First-principles data

Compound	Symmetry	Method	Remark	E − E(P1) [meV atom⁻¹]
stishovite (SiO$_{2}$)	-	SCAN	doubtful: it includes the strain energy of another functional's geometry	64.04
AlSe$_{2}$	P$\bar{3}$m1, trigonal	HSE06+D3(BJ)	doubtful: it includes the strain energy of another functional's geometry	117.1